Simulation summary

Ni$_2$Pd$_{13}$ (P$\bar{1}$) was studied in DFT-r2SCAN, where its V/N equals 15 Å³ per atom.